Calculated properties

Sr2CaP4 (space group Fdd2), (010) surface, 8.6 Å film
functional: HSE06
E_vac − E_CBM: 1.81 eV

V8N (100) (space group #136), 4.3 Å thick film
functional: PBEsol
DOS within ~0.2 eV of EF: 1.575 states/eV per atom

Mo12Ir2PtAl (space group #25), V_{Ir}⁰ (site 1 of 2), 32-atom simulation cell
functional: r2SCAN
average outward breathing displacement of the defect's nearest neighbours: -0.059 angstrom
largest atomic shift in the host crystal: 0.078 angstrom

NbWB (001) (space group #63), 4.7 Å thick film
functional: HSE06
remark: doubtful: it includes the strain energy of another functional's geometry
specific surface energy: 3.93 J/m^2

SrH2PbO2Br2 (space group #8)
functional: LDA
remark: doubtful: it includes the strain energy of another functional's geometry
ΔHf: -1.79 eV/atom

IrCu3 (space group #194), C_{i}⁰, 24-atom simulation cell
functional: r2SCAN
largest atomic shift in the host crystal: 0.153 angstrom

TiV3 (space group Fm-3m)
functional: PBEsol+DMFT
largest long-lived d-shell local moment in the paramagnetic state: 0.583 Bohr magnetons
largest instantaneous d-shell magnetic moment: 2.024 Bohr magnetons

Ta5Mo2 (space group #12)
functional: PET-OMat-S (machine-learned potential)
remark: without LO-TO splitting
maximum zone-center phonon frequency (no LO-TO splitting): 214 cm⁻¹

SrAu6Ge (11-20) (space group #166), 10.3 Å thick film
functional: r2SCAN
mean NN distance: 2.632 angstrom
slab thickness d between the centres of the outermost atoms: 9.364 angstrom
min. internuclear distance: 2.478 angstrom

Be2Si2P3As (space group #5), Sn_{Si}, substituted fraction x = 1/16
functional: HSE06
unit cell dimension a: 11.55 angstrom
b: 5.177 angstrom
c lattice constant: 5.180 angstrom
doped-site bond distance d_avg, averaged over the 4 nearest neighbours: 2.484 angstrom
volume change per atom: 1.193 %

HfTiNi2 (010) (space group #11), 5.9 Å thick film
functional: HISS
remark: doubtful: it includes the strain energy of another functional's geometry
specific surface energy: 2.36 J/m^2

Y5Ru4Ga (space group P4/mmm), (110) surface, 9.6 Å film
functional: PBEsol
work function φ: 3.63 eV

Mg15Si (space group #187), V_{Mg}⁰ (site 2 of 5), 48-atom supercell, Si-rich conditions
functional: TM
remark: doubtful: it includes the strain energy of another functional's geometry
defect formation energy: 1.02 eV

IrPt, slab cut parallel to the (001) plane, ca. 8 Å thick, outermost iridium exchanged for rhodium
functional: LDA
DOS within ~0.2 eV of EF: 1.372 states/eV per atom

InGa3NAs3 (space group #6)
functional: HSEsol
DOS within ~0.4 eV of EF: 0.025 states/eV per atom

InGaTe2, Zn_{In} in a sheet, substituted fraction x = 1/9
functional: r²SCAN+rVV10
remark: doubtful: the moment doesn't fit the electron count, so bands are partly filled on this k-mesh
net spin magnetic moment per cell: 0.504 Bohr magnetons
maximum local spin moment: 0.049 Bohr magnetons

AgCu4Zn8 (space group #12), V_{Zn}⁰ (site 3 of 4), 26-atom cell, μi = μi(pure element)
functional: HSE06
remark: doubtful: it includes the strain energy of another functional's geometry
defect formation energy: 1.12 eV

Nb4CuSi (space group #124), Au_{Cu}, substituted fraction x = 1/4
functional: rMS-RPBEl
DOS within ~0.4 eV of EF: 0.867 states/eV per atom

Rb2PdSSe (space group Cmc21), neutral Rb vacancy (9-fold site), 30-atom cell
functional: HSE06
remark: doubtful
net spin magnetic moment per cell: 1 Bohr magnetons

Ti2CoCu3Al2 (space group #6)
functional: r2SCAN
unit cell dimension a: 5.673 angstrom
b: 3.222 angstrom
c lattice constant: 5.855 angstrom
interaxial angle β in the conventional cell: 90.42 deg

YPdBi2 (space group #129)
functional: r2SCAN
mean atomic volume: 25.4 Å³/atom

chalcopyrite cadmium germanium phosphide (space group #122), Hf_{Cd}, substituted fraction x = 1/16
functional: N12
remark: doubtful: the moment doesn't fit the electron count, so bands are partly filled on this k-mesh
net spin magnetic moment per cell: 1.742 Bohr magnetons
maximum local spin moment: 0.513 Bohr magnetons

Y6AlTe2 (10-10) (space group #189), 21.3 Å thick film
functional: r²SCAN+SOC
work function φ: 3.10 eV

SrCaInN (110) (space group #63), 10.6 Å thick film
functional: MS-PBEl
DOS within ~0.2 eV of EF: 0.335 states/eV per atom

LaPdGaN (space group P4/nmm), neutral Pd vacancy, 32-atom cell
functional: r2SCAN
average outward breathing displacement of the defect's nearest neighbours: -0.063 angstrom
largest atomic shift in the host crystal: 0.069 angstrom

AsNbO4 (space group #2), Nb_{i}⁰, 36-atom cell, μi = μi(pure element)
functional: r²SCAN+D3(BJ)
defect formation energy: 0.20 eV

BaRh2F12 (space group #2), atomically thin sheet, 1L nanosheet
functional: rVV10
net magnetic moment μ: 0.27 μB per atom

Mg2LaInSi (100) (space group #107), 6.6 Å thick film
functional: mBEEF
calculated VBM–CBM gap: 0.00 eV

BaSrMg4Ti4O14 (space group #8)
functional: SevenNet-l3i5 (machine-learned potential)
ΔHf: -2.88 eV/atom

A15 Ta3Au, Nb_{Au}, 6.25% Nb substitution
functional: r²SCAN+D3(BJ)-ATM
DOS within ~0.4 eV of EF: 1.002 states/eV per atom

Hf2SSe3, atomically thin sheet
functional: LDA
calculated largest energy gap near the Fermi level: 0.600 eV
calculated energy gap between occupied and unoccupied states: 0.600 eV

Ba2GaBi5 (space group I4mm), Sn substituting for Bi (12-fold site), 1 in 20
functional: LDA
remark: doubtful
DOS within ~0.4 eV of EF: 0.460 states/eV per atom